Simulation summary

InGaZnO4 [P2/m], interstitial O, Ga and Zn ordered in rows, charge -1, spin 1/2, about Cs symmetry, nucleus: Zn with 5 O at 1.96 to 2.15 Å, 1.96 Å from the atom with the most spin, mean of 2 alike / r2SCAN on HSE06 geometries (remark: this charge is never the stable one; the state is in doubt) / ⁶⁷Zn quadrupolar coupling constant C_Q -17.2 MHz / Voronoi spin population of the atom -0.003 electrons
ZnO (zinc oxide), Ag replacing Zn, charge 0, spin 1/2, about C3v symmetry, nucleus: Zn with 4 O at 1.95 to 1.98 Å, 3.23 Å from the atom with the most spin, mean of 3 alike / DD-PBE0 on HSE06 geometries / ⁶⁷Zn quadrupolar coupling constant C_Q 2.94 MHz / Voronoi spin population of the atom 0.003 electrons